MACE-MPA-0 (machine-learned potential) run on Tl2LaLuS4 [C2/m] finished: lowest zone-centre optic mode frequency (negative when imaginary) = 34.41 1/cm